First-principles data

crystal & case & theory & remark & s-electron gain inside the atomic sphere vs. the same atom with no defect \\
\hline
amorphous In$_{2}$O$_{3}$ & In atom (with a share of the trapped electrons; neighbours O at 2.15, 2.24, 2.24 and 2.34 Å; nearest metal In at 3.10 Å; 3.28 Å from the defect) at interstitial H (charge -1; as a hydroxyl; nearest metals In at 2.5 Å, In at 2.6 Å, In at 2.6 Å, In at 2.7 Å and In at 3.0 Å) & r2SCAN & a learned potential made the glass; it may ionize in a larger cell; metals trap two of the electrons, and in HSE06 such forms are almost never as stable as charge +1; includes a lasting rearrangement of the glass & 0.16 \\
amorphous In-Ga-O with In:Ga = 1:1 & In atom (with a share of the trapped electrons; neighbours O at 2.08, 2.11 and 2.27 Å; nearest metal Ga at 2.65 Å; 1.47 Å from the defect) at an O vacancy with one H 3.3 Å away (charge -1; as H on metal; the missing O was bonded to 1 In and 2 Ga; the metals nearest to the vacant site are In at 1.5 Å, Ga at 1.7 Å, Ga at 2.7 Å, Ga at 3.5 Å and In at 3.7 Å) & r2SCAN & a learned potential made the glass; metals trap two of the electrons, and in HSE06 such forms are almost never as stable as charge +1 & 0.19 \\